Calculated properties

- Si dangling bond (backed by three N) with P in place of the Si near the interface of SiO2 on Si3N4 (model 2), at a depth of 2.3 Å in amorphous Si3N4 from interface 1: TASK (remark: one site in one model; the defect moves or rebonds away from this site; its depth differs with its charge; the same calculation in HSE06 missed its lab check) transition level above valence band of amorphous Si3N4 (0/-2) 2.56 eV